{"compound": "trigonal MgCu2S2Se", "space_group": "P3m1, #156", "method": "PET-OMAD-S (machine-learned potential)", "remark": "without LO-TO splitting", "highest optical phonon frequency at Γ [cm^-1]": 346}
{"compound": "cubic Ni3S4 (trinickel tetrasulfide)", "space_group": "Fd-3m, #227", "method": "DFT (PBEsol)", "heat of formation [eV/atom]": -0.48, "experimental value": "formation enthalpy -301.2 kJ/mol, or -0.446 eV/atom (298 K)"}
{"compound": "orthorhombic Rb2S3 (rubidium trisulfide)", "space_group": "Cmc21, #36", "system": "+1% biaxial strain parallel to (100)", "method": "DFT (PBE)", "theoretical VBM–CBM gap [eV]": 1.32}
{"compound": "rutile (titanium dioxide)", "system": "uniaxially strained by -0.75% along [001]", "method": "hybrid DFT (HSE06)", "remark": "doubtful: it includes the strain energy of another functional's geometry", "strain energy [meV atom⁻¹]": 1.167}